First-principles data

Formula, Space group, System, Functional, Result
monoclinic Bi₃SbSeTe₅, No. 6, -0.8% strain applied along the [100] axis, PBE+D3(BJ), a 7.413 angstrom; b-axis length 4.321 angstrom; unit cell dimension c 10.32 angstrom; D_calc 7.570 g/cm^3; mean nearest-neighbour distance 3.009 angstrom; shortest Te–neighbor distance in the first coordination shell 2.987 angstrom
CuPt-ordered Ga₂AsSb, No. 160, -1.5% strain applied along the [0001] axis, DFT (PBEsol), a 4.181 angstrom; unit cell dimension c 20.13 angstrom; D_calc 5.495 g/cm^3; mean nearest-neighbour distance 2.493 angstrom; shortest As–neighbor distance in the first coordination shell 2.434 angstrom; maximum distance from As to its first-shell neighbors 2.520 angstrom